{"compound": "AgCaGe2 (001) surface", "space_group": "Pnma", "system": "11.1 Å slab", "method": "PBEsol", "work function [eV]": 3.97}